Relaxed structures from a DFT study of these cases:
- a Si dangling bond (backed by two Si and one O) with As in place of the Si near the interface of HfO2 on Si(001)
- a Si dangling bond (backed by two Si and one O) near the interface of HfO2 on Si(001)

They can include metastable forms and reference structures, such as a clean host or a free molecule. Learned potentials proposed many of the starting structures, and made any amorphous part.

A periodic cell (AsH3Hf39O90Si103), relaxed in r2SCAN:
236
Lattice="10.8885 0 0 0 10.8885 0 -0.3885 -0.5417 31.6355" pbc="T T T"
O 6.592 9.668 0.079
O 1.416 9.417 0.159
O 1.231 4.198 0.304
Si 7.693 8.444 0.414
Si 0.202 10.499 0.395
Si 5.503 10.832 0.539
Si 2.422 3.095 0.57
Si 0 5.229 0.641
Si 5.894 4.993 0.709
Si 2.476 8.286 0.692
Si 7.528 3.215 0.776
Si 1.253 1.346 1.702
Si 9.395 9.509 1.734
Si 4.033 4.132 1.925
Si 1.194 6.801 1.946
Si 6.736 6.831 1.898
Si 4.001 9.578 1.894
Si 6.648 1.415 1.967
Si 9.355 4.082 1.972
Si 8.105 0.021 3.177
Si 2.597 0.062 3.193
Si 10.774 2.651 3.181
Si 5.333 8.175 3.239
Si 10.699 8.189 3.224
Si 5.272 2.725 3.336
Si 2.637 5.488 3.259
Si 8.093 5.53 3.32
Si 1.247 4.07 4.546
Si 1.215 9.569 4.549
Si 9.422 1.355 4.599
Si 6.677 4.129 4.619
Si 3.958 6.853 4.63
Si 6.719 9.558 4.557
Si 3.916 1.368 4.652
Si 9.432 6.856 4.677
Si 5.337 0.007 5.944
Si 8.055 2.743 5.945
Si 10.807 5.448 5.949
Si 2.571 8.213 5.945
Si 10.765 0.01 5.966
Si 2.574 2.75 5.981
Si 5.312 5.481 5.983
Si 8.04 8.218 5.976
Si 1.217 1.387 7.324
Si 6.68 1.385 7.318
Si 3.946 4.111 7.339
Si 9.42 4.108 7.302
Si 1.247 6.824 7.331
Si 6.68 6.853 7.32
Si 3.958 9.549 7.304
Si 9.399 9.557 7.345
Si 8.056 5.484 8.645
Si 2.597 0.029 8.655
Si 8.037 0.031 8.701
Si 5.317 2.748 8.691
Si 10.762 2.754 8.685
Si 2.6 5.475 8.716
Si 5.301 8.187 8.678
Si 10.757 8.184 8.692
Si 3.928 1.379 10.038
Si 9.406 1.405 10.044
Si 6.698 4.146 10.008
Si 1.251 9.557 10.024
Si 6.644 9.553 10.044
Si 1.232 4.096 10.069
Si 3.974 6.828 10.072
Si 9.393 6.817 10.053
Si -0.093 0.05 11.383
Si 5.263 0.013 11.407
Si 2.598 2.734 11.445
Si 8.05 2.802 11.369
Si -0.125 5.469 11.426
Si 5.345 5.459 11.425
Si 2.605 8.208 11.401
Si 7.99 8.164 11.391
Si 6.603 1.486 12.647
Si 9.378 9.57 12.645
Si 1.28 6.823 12.749
Si 1.247 1.367 12.834
Si 3.998 4.081 12.788
Si 9.399 4.111 12.803
Si 6.653 6.825 12.837
Si 3.921 9.548 12.825
Si 7.978 0.116 13.873
Si -0.162 8.204 13.988
Si 2.684 5.468 14.126
Si 2.606 0.029 14.248
Si 5.329 2.712 14.206
Si -0.091 2.791 14.18
Si 8.038 5.454 14.189
Si 5.262 8.183 14.211
Si 9.241 1.421 15.336
Si 6.676 9.726 15.277
Si 9.497 6.813 15.422
Si 1.336 4.141 15.528
Si 1.162 9.472 15.453
Si 6.706 4.054 15.625
Si 4.036 1.321 15.668
Si 3.962 6.774 15.662
Si 8.114 8.375 16.451
Si 10.341 -0.235 16.554
Si 0.362 5.904 16.746
Si 2.011 7.659 16.688
Si 2.915 2.994 16.916
Si 5.482 -0.07 17.043
As 8.157 2.759 16.956
Si 5.183 5.219 17.105
O 9.22 9.5 17.177
O 6.97 7.647 17.299
O 4.038 4.065 17.538
O 4.7 9.606 17.86
O 10.599 0.454 18.014
O 6.332 0.726 18.145
H 2.16 8.069 18.098
O 0.016 5.437 18.247
O 2.337 2.383 18.315
O 5.75 5.765 18.538
Hf 5.947 7.981 19.035
Hf 9.25 10.186 19.282
O 7.728 8.95 19.352
Hf 0.991 1.37 19.476
O 1.612 10.241 19.512
O 3.869 7.793 19.609
Hf 3.592 9.902 19.698
O 8.224 0.91 19.821
O 10.572 2.813 19.786
O 8.545 6.114 19.804
O 4.177 1 19.911
O 5.906 3 19.909
Hf 10.083 4.821 19.954
Hf 3.884 3.132 20.202
O 10.126 8.681 20.265
Hf 6.241 0.909 20.362
Hf 6.804 4.942 20.414
O 2.444 4.52 20.497
O 5.485 9.694 20.494
O 8.466 3.745 20.626
O 10.505 0.335 20.804
O 6.505 7.127 20.755
O 4.792 5.015 21.041
O 2.058 1.948 21.085
Hf 3.305 6.56 21.153
Hf 8.398 7.816 21.158
Hf 9.168 1.969 21.357
O 0.308 5.217 21.537
Hf 0.807 9.517 21.476
O 1.487 7.581 21.585
O 2.876 10.02 21.637
O 7.667 9.779 21.818
O 7.22 1.845 21.977
O 4.051 2.826 22.231
Hf 1.619 3.753 22.292
O 4.391 7.655 22.308
O 9.107 6.285 22.39
O 6.874 4.94 22.454
O 5.225 0.384 22.563
O -0.253 2.778 22.564
Hf 3.228 0.831 22.693
Hf 5.706 9.086 22.651
O 10.122 8.649 22.801
O 3.026 5.362 22.945
Hf 0.128 6.699 22.99
Hf 5.023 4.461 23.211
O 0.938 -0.377 23.313
O 7.402 7.927 23.265
O 9.109 0.775 23.363
O 2.008 2.168 23.665
Hf 8.597 9.71 23.685
Hf 6.76 1.428 23.904
O 0.833 4.974 24.047
Hf 7.795 5.982 23.99
Hf 0.171 1.42 24.069
O 6.138 3.226 24.305
O 1.606 7.643 24.347
O 3.242 -0.308 24.438
O 6.646 10.31 24.373
O 5.671 5.95 24.498
O 4.949 8.554 24.699
O 9.894 6.61 24.821
Hf 2.604 5.899 24.937
O 3.661 4.131 25.097
O 8.521 4.383 25.158
Hf 1.6 9.525 25.2
O 5.052 1.343 25.458
O 0.202 2.8 25.523
O 7.919 1.44 25.706
Hf 10.463 4.74 25.743
O 8.839 9.561 25.672
O 0.696 0.354 25.798
Hf 4.785 10.26 25.777
O 7.596 6.972 25.857
Hf 5.617 7.235 26.065
Hf 4.28 2.88 26.46
O 1.372 5.546 26.517
O 3.614 6.759 26.489
Hf 9.362 7.718 26.547
Hf 7.702 3.234 26.724
O 0.309 8.654 26.718
O 3.059 9.405 26.693
O 5.845 4.119 26.861
O 6.198 9.196 26.997
Hf 7.954 -0.14 27.239
Hf 0.401 1.777 27.346
O 9.68 3.312 27.316
O 2.408 2.645 27.368
O 9.861 5.934 27.484
O 4.426 0.353 27.866
O 9.77 0.425 27.851
O 7.06 1.697 27.968
Hf 2.211 6.566 28.078
O 6.012 6.734 28.118
O 8.842 8.827 28.202
O 1.383 0.159 28.53
Hf 3.062 9.862 28.626
O 7.759 4.323 28.683
O 3.579 5.256 28.721
Hf -0.13 9.663 28.669
O 4.66 2.931 28.761
Hf 5.785 4.858 28.832
O 1.63 8.386 28.945
Hf 9.953 4.555 28.99
O 6.934 -0.439 29.124
O 0.42 2.916 29.097
Hf 6.412 8.487 29.139
Hf 5.592 1.141 29.232
Hf 2.395 3.58 29.176
O 1.095 5.302 29.173
O 4.466 8.67 29.375
O 7.506 7.423 30.521
O 10.201 10.193 30.518
O 4.668 0.222 30.834
O 2.728 2.405 30.752
O 5.414 4.848 30.783
O 9.739 5.073 30.911
H 7.383 2.29 30.959
H 2.738 7.057 31.177

A periodic cell (AsH3Hf39O90Si103), relaxed in HSE06:
236
Lattice="10.8885 0 0 0 10.8885 0 -0.3885 -0.5417 31.6355" pbc="T T T"
O 1.341 9.357 0.186
O 1.188 4.141 0.309
Si 7.641 8.398 0.402
Si 0.17 10.484 0.407
Si 5.377 10.728 0.45
Si 2.407 3.076 0.56
Si 5.838 4.974 0.738
Si 10.871 5.191 0.662
Si 2.399 8.229 0.715
Si 7.451 3.186 0.773
Si 1.236 1.318 1.693
Si 9.334 9.486 1.706
Si 6.543 1.344 1.875
Si 9.309 4.037 1.946
Si 3.98 4.109 1.939
Si 6.697 6.803 1.906
Si 3.936 9.515 1.895
Si 1.141 6.75 1.98
Si 8.022 -0.015 3.127
Si 2.553 0.023 3.189
Si 10.73 2.608 3.157
Si 5.284 8.131 3.239
Si 10.629 8.156 3.211
Si 5.218 2.664 3.299
Si 2.59 5.446 3.281
Si 8.051 5.481 3.306
Si 1.195 4.02 4.538
Si 1.159 9.526 4.527
Si 6.67 9.52 4.536
Si 3.874 1.322 4.64
Si 9.358 1.31 4.554
Si 6.63 4.07 4.581
Si 3.913 6.81 4.631
Si 9.383 6.811 4.665
Si 5.292 -0.039 5.924
Si 10.701 -0.035 5.93
Si 8.004 2.693 5.912
Si 10.76 5.402 5.932
Si 2.518 8.172 5.926
Si 2.525 2.7 5.961
Si 5.269 5.42 5.957
Si 7.988 8.173 5.953
Si 1.162 1.334 7.292
Si 6.639 1.333 7.293
Si 3.901 4.059 7.317
Si 9.368 4.056 7.269
Si 1.203 6.776 7.31
Si 6.632 6.798 7.292
Si 3.91 9.504 7.276
Si 9.352 9.508 7.32
Si 2.547 -0.021 8.617
Si 10.709 2.704 8.646
Si 8.012 5.432 8.612
Si 5.252 8.136 8.642
Si 7.988 -0.024 8.677
Si 5.272 2.688 8.66
Si 2.556 5.422 8.688
Si 10.709 8.131 8.663
Si 3.878 1.323 10.005
Si 9.361 1.354 10.011
Si 1.176 4.046 10.031
Si 6.657 4.086 9.971
Si 3.933 6.779 10.037
Si 9.35 6.759 10.022
Si 1.21 9.504 9.985
Si 6.597 9.49 10.016
Si -0.134 -0.005 11.333
Si 8.015 2.754 11.336
Si 5.216 -0.04 11.367
Si 2.534 2.675 11.392
Si 5.303 5.398 11.372
Si 10.718 5.411 11.397
Si 7.94 8.091 11.359
Si 2.558 8.153 11.359
Si 6.571 1.427 12.6
Si 9.348 9.501 12.582
Si 3.933 4.032 12.714
Si 1.236 6.772 12.714
Si 1.183 1.322 12.795
Si 9.362 4.061 12.783
Si 6.618 6.728 12.804
Si 3.876 9.485 12.783
Si 7.964 0.049 13.793
Si 10.682 8.148 13.944
Si 5.265 2.68 14.11
Si 2.639 5.411 14.077
Si 5.214 8.086 14.133
Si 2.539 -0.032 14.186
Si -0.142 2.728 14.167
Si 7.996 5.365 14.196
Si 6.673 9.599 15.146
Si 9.196 1.331 15.289
Si 9.465 6.769 15.399
Si 1.109 9.419 15.413
Si 1.308 4.093 15.5
Si 3.966 1.301 15.552
Si 6.603 3.98 15.574
Si 3.925 6.708 15.614
Si 8.109 8.349 16.419
Si 10.31 -0.281 16.543
Si 1.984 7.61 16.632
Si 5.563 0.002 16.75
Si 0.334 5.865 16.701
Si 2.91 2.959 16.87
As 7.838 2.42 16.989
Si 5.156 5.183 17.083
O 9.173 9.488 17.185
O 6.975 7.666 17.316
O 6.629 1.094 17.38
O 4.03 4.012 17.537
O 4.988 9.9 17.947
O 10.583 0.423 18.004
H 2.182 8.038 18.034
O -0.031 5.412 18.205
O 2.339 2.316 18.255
O 5.74 5.744 18.505
Hf 5.975 8.004 19.025
Hf 9.225 10.231 19.297
Hf 0.996 1.397 19.447
O 7.72 8.976 19.403
O 1.674 10.3 19.528
O 3.91 7.896 19.569
Hf 3.68 10.006 19.698
O 10.573 2.836 19.778
O 8.09 0.893 19.892
O 4.323 1.068 19.943
O 8.582 6.144 19.853
O 5.97 3.01 20.05
Hf 10.114 4.852 19.956
Hf 3.939 3.174 20.218
O 10.109 8.751 20.3
Hf 6.832 4.954 20.447
O 2.485 4.569 20.487
O 8.507 3.774 20.649
O 5.492 9.733 20.61
O 6.52 7.12 20.726
O 10.492 0.379 20.765
Hf 6.245 0.902 20.769
O 4.816 5.062 21.05
O 2.088 1.985 21.052
Hf 3.34 6.623 21.133
Hf 8.381 7.848 21.165
Hf 9.212 2.009 21.373
O 0.341 5.277 21.537
Hf 0.854 9.582 21.467
O 1.518 7.648 21.573
O 2.941 10.077 21.622
O 7.622 9.887 21.887
O 7.317 1.93 22.188
O 4.036 2.892 22.243
Hf 1.66 3.816 22.281
O 4.424 7.677 22.319
O 9.14 6.36 22.42
O 6.9 4.946 22.495
O 5.241 0.475 22.637
O -0.22 2.823 22.553
Hf 3.194 0.869 22.734
O 10.188 8.742 22.845
Hf 5.702 9.118 22.75
O 3.039 5.448 22.93
Hf 0.16 6.771 22.995
Hf 5.016 4.54 23.221
O 7.417 7.964 23.24
O 1.082 -0.241 23.257
O 9.238 0.763 23.393
O 2.038 2.26 23.669
Hf 8.621 9.758 23.711
Hf 7.841 6.013 24.02
Hf 0.213 1.483 24.083
Hf 6.774 1.493 24.096
O 0.87 5.051 24.057
O 1.635 7.736 24.343
O 5.964 3.246 24.403
O 6.677 10.36 24.42
O 3.313 -0.254 24.483
O 5.741 5.994 24.517
O 9.938 6.654 24.839
O 4.982 8.589 24.756
Hf 2.617 6.002 24.945
O 3.669 4.256 25.084
O 8.553 4.421 25.221
Hf 1.666 9.587 25.256
O 0.254 2.861 25.54
O 5.131 1.334 25.6
O 8.863 9.613 25.702
O 0.742 0.409 25.787
O 7.987 1.516 25.764
Hf 10.522 4.805 25.768
O 7.661 7.046 25.843
Hf 4.794 10.272 25.89
Hf 5.687 7.256 26.103
Hf 4.392 3.005 26.392
O 1.419 5.664 26.544
O 3.666 6.833 26.488
Hf 9.423 7.775 26.566
O 0.353 8.723 26.724
O 3.065 9.495 26.777
Hf 7.814 3.286 26.861
O 5.952 4.174 26.908
O 6.234 9.191 27.05
Hf 8.03 -0.135 27.312
O 2.528 2.696 27.344
Hf 0.499 1.828 27.357
O 9.794 3.389 27.36
O 9.91 5.994 27.511
O 4.517 0.311 27.945
O 9.841 0.495 27.86
O 7.128 1.695 28.032
Hf 2.345 6.655 28.115
O 6.122 6.728 28.122
O 8.919 8.903 28.21
O 1.45 0.217 28.549
O 7.838 4.323 28.743
O 3.69 5.279 28.681
Hf -0.055 9.724 28.689
O 4.749 2.941 28.78
Hf 3.135 9.926 28.789
Hf 5.864 4.878 28.892
Hf 10.109 4.627 29.023
O 1.659 8.455 28.983
O 0.55 2.976 29.085
O 6.955 -0.452 29.183
Hf 2.523 3.612 29.163
O 1.22 5.358 29.184
Hf 6.374 8.478 29.18
Hf 5.657 1.156 29.278
O 4.399 8.462 29.263
O 7.488 7.377 30.513
O 10.235 10.237 30.523
O 4.47 -0.005 30.673
O 2.772 2.441 30.763
O 5.383 4.846 30.813
H 7.279 2.3 30.933
O 9.791 5.109 30.919
H 2.662 7.01 31.197
O 6.102 9.037 31.617

A periodic cell (AsH3Hf39O90Si103, charge -1, net moment 1 μB), relaxed in HSE06:
236
Lattice="10.8885 0 0 0 10.8885 0 -0.3885 -0.5417 31.6355" pbc="T T T"
O 1.438 9.443 0.183
O 6.606 9.701 0.163
O 1.243 4.212 0.331
Si 7.693 8.468 0.447
Si 0.213 10.511 0.41
Si 2.425 3.104 0.601
Si 5.531 10.871 0.598
Si 5.906 5.002 0.73
Si 0.012 5.243 0.656
Si 2.491 8.316 0.732
Si 7.543 3.239 0.828
Si 1.254 1.362 1.724
Si 9.409 9.523 1.753
Si 4.042 4.145 1.942
Si 6.739 6.849 1.913
Si 4.012 9.612 1.928
Si 6.668 1.444 2.023
Si 9.372 4.112 2.003
Si 1.201 6.819 1.962
Si 8.128 0.037 3.205
Si 2.6 0.087 3.221
Si 10.783 2.67 3.204
Si 10.709 8.205 3.245
Si 2.649 5.506 3.273
Si 8.097 5.555 3.34
Si 5.342 8.195 3.26
Si 5.279 2.752 3.367
Si 9.437 1.375 4.621
Si 1.261 4.088 4.562
Si 6.687 4.156 4.637
Si 3.966 6.872 4.644
Si 1.221 9.588 4.567
Si 6.732 9.575 4.574
Si 3.923 1.39 4.676
Si 9.439 6.877 4.697
Si 5.347 0.024 5.957
Si 10.776 0.029 5.983
Si 2.582 2.772 6
Si 8.063 2.765 5.955
Si -0.073 5.464 5.961
Si 5.321 5.502 5.998
Si 2.58 8.232 5.956
Si 8.049 8.238 5.995
Si 1.227 1.404 7.339
Si 6.695 1.406 7.323
Si 9.428 4.125 7.314
Si 1.256 6.843 7.339
Si 6.688 6.872 7.335
Si 3.965 9.566 7.314
Si 3.959 4.132 7.353
Si 9.409 9.578 7.36
Si 2.606 0.044 8.663
Si 8.043 0.052 8.708
Si 5.332 2.762 8.692
Si 10.768 2.769 8.691
Si 2.609 5.492 8.72
Si 8.066 5.504 8.655
Si 5.308 8.206 8.687
Si 10.766 8.199 8.697
Si 3.945 1.393 10.036
Si 6.707 4.161 10.015
Si 1.256 9.572 10.029
Si 6.65 9.575 10.047
Si 9.413 1.422 10.054
Si 1.24 4.114 10.069
Si 3.982 6.844 10.078
Si 9.403 6.84 10.06
Si 5.27 0.031 11.408
Si -0.088 0.062 11.385
Si 2.614 2.748 11.424
Si 8.059 2.817 11.375
Si -0.12 5.479 11.421
Si 5.352 5.472 11.425
Si 2.609 8.222 11.4
Si 7.995 8.191 11.39
Si 6.614 1.496 12.65
Si 1.283 6.833 12.742
Si 9.377 9.593 12.654
Si 1.27 1.388 12.812
Si 4.005 4.084 12.783
Si 9.408 4.132 12.802
Si 6.661 6.848 12.825
Si 3.926 9.558 12.822
Si 7.983 0.142 13.889
Si -0.162 8.209 13.968
Si -0.065 2.793 14.149
Si 2.686 5.473 14.109
Si 2.61 0.042 14.236
Si 5.332 2.72 14.202
Si 8.032 5.469 14.175
Si 5.266 8.193 14.194
Si 9.275 1.457 15.312
Si 6.671 9.734 15.278
Si 9.497 6.827 15.408
Si 1.156 9.479 15.425
Si 1.339 4.149 15.514
Si 6.701 4.09 15.586
Si 3.961 6.781 15.636
Si 4.038 1.328 15.666
Si 8.111 8.383 16.419
Si 10.338 -0.226 16.528
Si 0.354 5.911 16.716
Si 2.005 7.659 16.651
As 8.265 2.896 16.904
Si 2.915 3.002 16.898
Si 5.458 -0.09 17.036
Si 5.179 5.226 17.076
O 9.216 9.514 17.156
O 6.977 7.668 17.294
O 4.037 4.074 17.515
O 4.666 9.587 17.854
O 10.614 0.44 17.996
H 2.17 8.065 18.059
O 6.286 0.679 18.166
O 0.006 5.451 18.222
O 2.343 2.393 18.308
O 5.747 5.769 18.512
Hf 5.948 7.979 19.013
Hf 9.258 10.166 19.255
O 7.734 8.934 19.36
Hf 0.994 1.358 19.453
O 1.611 10.234 19.509
O 3.862 7.788 19.611
Hf 3.589 9.885 19.697
O 8.234 0.886 19.793
O 10.572 2.797 19.778
O 8.545 6.098 19.811
O 4.155 0.994 19.936
O 5.883 2.996 19.892
Hf 10.079 4.803 19.916
Hf 3.865 3.128 20.192
Hf 6.232 0.913 20.284
O 10.122 8.671 20.26
Hf 6.796 4.938 20.4
O 2.435 4.521 20.501
O 5.481 9.697 20.489
O 8.457 3.729 20.592
O 6.503 7.113 20.733
O 10.506 0.323 20.785
O 4.783 5.004 21.032
O 2.046 1.953 21.07
Hf 3.302 6.552 21.149
Hf 8.39 7.802 21.149
Hf 9.158 1.954 21.325
O 0.282 5.198 21.522
Hf 0.793 9.504 21.466
O 1.475 7.566 21.585
O 2.854 10.016 21.637
O 7.658 9.745 21.83
O 7.215 1.805 21.943
O 4.031 2.822 22.221
Hf 1.597 3.74 22.277
O 4.388 7.649 22.299
O 6.863 4.933 22.441
O 9.094 6.275 22.399
O 5.205 0.364 22.606
O -0.272 2.754 22.553
Hf 5.702 9.079 22.645
Hf 3.221 0.828 22.676
O 10.111 8.626 22.79
O 3.018 5.351 22.941
Hf 0.114 6.681 22.98
Hf 5.015 4.445 23.197
O 7.389 7.906 23.27
O 0.907 10.486 23.316
O 9.091 0.755 23.365
O 1.986 2.149 23.644
Hf 8.586 9.684 23.682
Hf 6.754 1.402 23.874
O 0.823 4.959 24.039
Hf 7.783 5.964 23.988
Hf 0.154 1.403 24.057
O 6.125 3.194 24.264
O 1.59 7.623 24.348
O 3.22 -0.309 24.438
O 6.648 10.292 24.374
O 5.668 5.927 24.498
O 4.942 8.541 24.693
O 9.883 6.584 24.822
Hf 2.59 5.878 24.925
O 3.657 4.116 25.095
O 8.509 4.364 25.167
Hf 1.586 9.513 25.186
O 5.049 1.332 25.48
O 0.187 2.778 25.518
O 7.9 1.419 25.712
Hf 10.451 4.719 25.74
O 8.83 9.534 25.671
O 0.684 0.342 25.789
Hf 4.773 10.248 25.76
O 7.587 6.954 25.858
Hf 5.609 7.219 26.057
Hf 4.267 2.866 26.465
O 1.364 5.521 26.507
O 3.603 6.734 26.481
Hf 9.358 7.697 26.541
Hf 7.701 3.207 26.735
O 0.294 8.646 26.713
O 3.055 9.384 26.672
O 5.843 4.081 26.866
O 6.179 9.171 26.988
Hf 7.951 -0.157 27.231
Hf 0.396 1.755 27.338
O 9.682 3.298 27.316
O 2.399 2.621 27.376
O 9.861 5.912 27.484
O 4.415 0.324 27.877
O 9.767 0.4 27.85
O 7.073 1.675 27.987
Hf 2.205 6.525 28.067
O 5.99 6.708 28.118
O 8.841 8.804 28.198
O 1.378 0.126 28.52
Hf 3.047 9.828 28.596
O 7.755 4.305 28.682
O 3.572 5.218 28.719
Hf -0.142 9.643 28.673
O 4.658 2.901 28.764
Hf 5.774 4.826 28.84
O 1.629 8.346 28.923
Hf 9.951 4.534 28.996
O 6.93 -0.468 29.105
O 0.411 2.89 29.094
Hf 6.399 8.467 29.125
Hf 5.594 1.109 29.234
Hf 2.382 3.548 29.189
O 1.094 5.267 29.165
O 4.468 8.689 29.392
O 7.476 7.459 30.547
O 10.221 10.18 30.527
O 2.713 2.4 30.775
O 5.43 4.822 30.792
O 4.735 0.265 30.887
O 9.761 5.064 30.914
H 7.413 2.306 31.019
H 2.757 7.088 31.221

A periodic cell (AsH3Hf39O90Si103, charge -2), relaxed in HSE06:
236
Lattice="10.8885 0 0 0 10.8885 0 -0.3885 -0.5417 31.6355" pbc="T T T"
O 1.456 9.459 0.18
O 6.62 9.723 0.198
O 1.253 4.225 0.33
Si 0.222 10.517 0.403
Si 7.698 8.483 0.453
Si 5.548 0.007 0.62
Si 2.431 3.113 0.604
Si 5.915 5.012 0.732
Si 0.02 5.255 0.653
Si 2.507 8.333 0.737
Si 7.559 3.253 0.836
Si 1.258 1.372 1.724
Si 9.421 9.533 1.755
Si 4.051 4.156 1.944
Si 6.746 6.862 1.915
Si 4.022 9.631 1.938
Si 6.686 1.466 2.042
Si 9.385 4.13 2.01
Si 1.212 6.834 1.96
Si 2.607 0.104 3.227
Si 8.145 0.051 3.212
Si 10.795 2.686 3.208
Si 10.722 8.22 3.249
Si 2.66 5.521 3.274
Si 8.107 5.574 3.344
Si 5.354 8.211 3.265
Si 5.289 2.772 3.378
Si 9.453 1.391 4.628
Si 1.274 4.104 4.567
Si 6.698 4.178 4.644
Si 3.977 6.888 4.648
Si 1.232 9.605 4.573
Si 6.745 9.591 4.58
Si 3.933 1.407 4.683
Si 9.45 6.895 4.702
Si 5.36 0.043 5.962
Si 10.79 0.046 5.993
Si 2.595 2.789 6.008
Si 8.078 2.786 5.956
Si -0.062 5.481 5.965
Si 5.333 5.522 6.007
Si 2.593 8.249 5.96
Si 8.062 8.256 6.003
Si 6.711 1.429 7.323
Si 9.44 4.144 7.323
Si 1.268 6.861 7.343
Si 6.7 6.891 7.346
Si 3.977 9.584 7.32
Si 1.241 1.421 7.35
Si 3.972 4.15 7.362
Si 9.421 9.597 7.369
Si 2.622 0.062 8.673
Si 8.057 0.079 8.712
Si 5.352 2.782 8.697
Si 10.78 2.788 8.701
Si 2.619 5.512 8.727
Si 8.08 5.523 8.667
Si 5.32 8.227 8.697
Si 10.779 8.216 8.703
Si 3.97 1.414 10.039
Si 6.723 4.178 10.029
Si 1.267 9.589 10.038
Si 6.662 9.606 10.047
Si 9.425 1.444 10.066
Si 1.252 4.135 10.078
Si 3.993 6.862 10.086
Si 9.416 6.862 10.072
Si -0.071 0.084 11.395
Si 5.289 0.056 11.421
Si 2.641 2.771 11.421
Si 8.072 2.836 11.395
Si -0.115 5.49 11.434
Si 5.367 5.495 11.434
Si 2.619 8.237 11.409
Si 8.008 8.229 11.388
Si 6.63 1.512 12.678
Si 9.383 9.627 12.669
Si 1.297 1.417 12.805
Si 4.03 4.096 12.793
Si 9.42 4.149 12.829
Si 1.292 6.844 12.752
Si 6.683 6.883 12.814
Si 3.937 9.578 12.827
Si 8.021 0.189 13.933
Si -0.163 8.222 13.969
Si 2.697 5.477 14.116
Si 2.62 0.064 14.237
Si -0.054 2.783 14.159
Si 5.365 2.755 14.233
Si 8.011 5.485 14.18
Si 5.279 8.21 14.191
Si 6.677 9.758 15.279
Si 9.262 1.555 15.374
Si 9.495 6.829 15.402
Si 1.149 9.506 15.418
Si 1.342 4.151 15.517
Si 6.772 4.085 15.626
Si 3.975 6.79 15.636
Si 4.059 1.338 15.674
Si 8.11 8.39 16.405
Si 10.314 -0.191 16.506
Si 2.01 7.678 16.629
Si 0.362 5.926 16.704
Si 2.928 3.009 16.901
As 8.307 2.966 16.942
Si 5.448 -0.112 17.054
Si 5.205 5.214 17.064
O 9.203 9.531 17.148
O 6.979 7.676 17.291
O 4.047 4.078 17.536
O 4.634 9.545 17.843
O 10.616 0.431 17.998
H 2.17 8.085 18.039
O 0.063 5.51 18.237
O 6.223 0.591 18.258
O 2.369 2.389 18.324
O 5.758 5.766 18.515
Hf 5.942 7.961 19.001
Hf 9.244 10.163 19.234
Hf 0.988 1.34 19.434
O 7.725 8.918 19.367
O 1.605 10.219 19.506
O 3.846 7.762 19.611
Hf 3.578 9.854 19.685
O 8.218 0.858 19.822
O 10.575 2.784 19.778
O 8.544 6.093 19.807
O 5.863 2.971 19.909
Hf 10.074 4.788 19.859
O 4.122 0.969 20.006
Hf 3.85 3.115 20.159
O 10.113 8.667 20.238
Hf 6.212 0.886 20.317
Hf 6.786 4.922 20.378
O 2.421 4.511 20.496
O 5.453 9.659 20.5
O 8.448 3.72 20.57
O 6.496 7.101 20.735
O 10.506 0.314 20.781
O 4.771 4.993 21.016
O 2.024 1.947 21.063
Hf 3.282 6.527 21.132
Hf 8.387 7.787 21.13
Hf 9.15 1.956 21.308
O 0.249 5.168 21.499
Hf 0.773 9.486 21.451
O 1.451 7.541 21.575
O 2.828 9.99 21.638
O 7.628 9.73 21.837
O 7.221 1.818 21.959
O 4.017 2.815 22.205
Hf 1.577 3.717 22.257
O 4.369 7.614 22.298
O 6.847 4.913 22.431
O 9.071 6.252 22.399
O 5.217 0.356 22.587
Hf 3.232 0.824 22.623
O 10.602 2.734 22.561
Hf 5.686 9.042 22.63
O 10.073 8.592 22.757
O 3 5.326 22.932
Hf 0.091 6.653 22.958
Hf 5 4.426 23.175
O 7.367 7.885 23.278
O 0.857 10.433 23.329
O 9.077 0.731 23.375
O 1.979 2.108 23.622
Hf 8.57 9.663 23.67
Hf 6.754 1.39 23.869
Hf 0.147 1.375 24.047
O 0.805 4.939 24.026
Hf 7.763 5.943 23.974
O 6.101 3.176 24.262
O 1.572 7.601 24.338
O 3.216 -0.332 24.405
O 6.627 10.282 24.381
O 5.648 5.904 24.492
O 4.93 8.514 24.684
O 9.871 6.566 24.816
Hf 2.574 5.86 24.906
O 3.635 4.096 25.088
O 8.495 4.345 25.162
Hf 1.581 9.498 25.159
O 5.036 1.316 25.482
O 0.176 2.757 25.508
O 7.893 1.409 25.715
Hf 10.438 4.699 25.726
O 8.815 9.514 25.664
Hf 4.766 10.23 25.733
O 0.693 0.328 25.79
O 7.573 6.927 25.86
Hf 5.595 7.196 26.046
Hf 4.257 2.854 26.451
O 1.35 5.497 26.494
O 3.588 6.712 26.471
Hf 9.347 7.678 26.528
Hf 7.691 3.196 26.733
O 0.282 8.63 26.705
O 3.052 9.363 26.652
O 5.832 4.07 26.863
O 6.165 9.155 26.981
Hf 7.939 -0.17 27.217
Hf 0.39 1.739 27.327
O 9.674 3.283 27.311
O 2.39 2.605 27.372
O 9.853 5.896 27.479
O 9.759 0.381 27.839
O 4.4 0.313 27.876
O 7.066 1.666 27.987
Hf 2.189 6.504 28.049
O 5.969 6.695 28.117
O 8.832 8.785 28.191
O 1.371 0.106 28.513
Hf 3.036 9.808 28.571
O 7.746 4.296 28.679
O 3.559 5.206 28.717
Hf -0.152 9.624 28.657
O 4.648 2.892 28.764
Hf 5.761 4.812 28.837
O 1.623 8.322 28.909
Hf 9.945 4.519 28.989
O 6.925 -0.479 29.094
O 0.403 2.872 29.09
Hf 6.392 8.458 29.106
Hf 5.583 1.095 29.226
Hf 2.374 3.532 29.183
O 1.083 5.248 29.156
O 4.47 8.706 29.404
O 7.464 7.476 30.55
O 10.224 10.166 30.518
O 2.71 2.396 30.777
O 5.432 4.823 30.791
O 4.765 0.293 30.91
O 9.764 5.062 30.908
H 7.435 2.317 31.032
H 2.777 7.104 31.227
